DFT results

PrIrIn₅ (P4/mmm, tetragonal); DFT (r2SCAN); formation energy: -0.52 eV/atom
C₂₆H₃₇ClO₆SSi (P1, triclinic); r2SCAN+rVV10; formation energy: -0.23 eV/atom
Rb₂MgPaSe₄ (P2/m, monoclinic); r2SCAN+rVV10; formation energy: -1.57 eV/atom
SrNiGe3 (I4mm); DFT (r2SCAN); formation energy: -0.46 eV/atom
CaHfRuO6 (P-31c); DFT (r2SCAN); formation energy: -2.37 eV/atom
Sr2O(OH)2 (P-3m1); r2SCAN+rVV10; formation energy: -2.26 eV/atom
Ba₂MgIn₂Bi₄ (C2/m, monoclinic); r2SCAN+rVV10; formation energy: -0.62 eV/atom
scheelite-type NaLaMo2O8 (I-4); DFT (r2SCAN); formation energy: -2.63 eV/atom
Sr₂Ag₅Zn₁₂ (R3̄m, rhombohedral); DFT (r2SCAN); formation energy: -0.15 eV/atom
HfOsSi (Ima2); DFT (r2SCAN); formation energy: -0.91 eV/atom
SmFe₄P₁₂ (Im3̄, cubic); DFT (r2SCAN); formation energy: -0.55 eV/atom
Sc₅Bi₃N (P6₃/mcm, hexagonal); DFT (r2SCAN); formation energy: -0.99 eV/atom